Calculated properties

C_Y in orthorhombic yttrium fluoride was studied in HSE06, where its closest carbon–fluorine distance, charge state +1 equals 1.27 Å, its off-center distance of the C dopant, charge state +1 equals 1.03 Å, its closest carbon–fluorine distance, charge state -1 equals 1.23 Å, its off-center distance of the C dopant, charge state -1 equals 1.34 Å, its closest carbon–fluorine distance, charge state -2 equals 1.30 Å and its off-center distance of the C dopant, charge state -2 equals 1.82 Å.